DFT results

ZnRu5Ta2B2 in P4/mbm
functional: r2SCAN
number of electrons in occupied 5d states per Ta atom: 3.7
tantalum 5d band centre (filled states only, Fermi level at zero): -2.99 eV
number of electrons in occupied 4d states per Ru atom: 7.3
ruthenium 4d band centre (filled states only, Fermi level at zero): -2.87 eV
number of electrons in occupied 3d states per Zn atom: 9.9
zinc 3d band centre (filled states only, Fermi level at zero): -7.01 eV

SnZrSr2O6 in Fm-3m
functional: r2SCAN
number of electrons in occupied 2p states per O atom: 5.1
occupied O 2p band center relative to the valence band maximum: -1.87 eV

LaMn2P2 in I4/mmm
functional: r2SCAN
number of electrons in occupied 5d states per La atom: 2.2
number of electrons in occupied 4f states per La atom: 0.2
lanthanum 4f band centre (filled states only, Fermi level at zero): -2.38 eV
number of electrons in occupied 3d states per Mn atom: 5.6
manganese 3d band centre (filled states only, Fermi level at zero): -3.44 eV
number of electrons in occupied 3p states per P atom: 4.0

PaYN2Te in I4mm
functional: r2SCAN
number of electrons in occupied 4d states per Y atom: 1.5
occupied Y 4d band center relative to the valence band maximum: -2.81 eV
number of electrons in occupied 6d states per Pa atom: 2.2
occupied Pa 6d band center relative to the valence band maximum: -3.62 eV
number of electrons in occupied 5f states per Pa atom: 1.6
occupied Pa 5f band center relative to the valence band maximum: -1.97 eV

Bi2DyK3Se6 in C2/m
functional: r2SCAN+rVV10
number of electrons in occupied 3p states per K atom: 6.0
occupied K 3p band center relative to the valence band maximum: -13.23 eV
number of electrons in occupied 5d states per Dy atom: 1.8
number of electrons in occupied 6s states per Bi atom: 2.0
occupied Bi 6s band center relative to the valence band maximum: -9.72 eV
number of electrons in occupied 6p states per Bi atom: 2.2

In5Te in Cmmm
functional: r2SCAN
number of electrons in occupied 5s states per In atom: 1.4
indium 5s band centre (filled states only, Fermi level at zero): -4.53 eV
number of electrons in occupied 5p states per In atom: 1.6
indium 5p band centre (filled states only, Fermi level at zero): -3.61 eV
number of electrons in occupied 5s states per Te atom: 1.8
tellurium 5s band centre (filled states only, Fermi level at zero): -11.30 eV

Sr6ScAlB6O18 in R-3
functional: r2SCAN
number of electrons in occupied 3d states per Sc atom: 1.1
occupied Sc 3d band center relative to the valence band maximum: -2.95 eV
number of electrons in occupied 3p states per Al atom: 0.7
occupied Al 3p band center relative to the valence band maximum: -4.92 eV
number of electrons in occupied 2p states per B atom: 1.0
occupied B 2p band center relative to the valence band maximum: -4.09 eV

Ba4Te2SeS in P2/m
functional: r2SCAN+rVV10
number of electrons in occupied 5p states per Ba atom: 6.0
occupied Ba 5p band center relative to the valence band maximum: -12.39 eV
number of electrons in occupied 5s states per Te atom: 1.8
occupied Te 5s band center relative to the valence band maximum: -9.16 eV
number of electrons in occupied 5p states per Te atom: 5.4
occupied Te 5p band center relative to the valence band maximum: -0.85 eV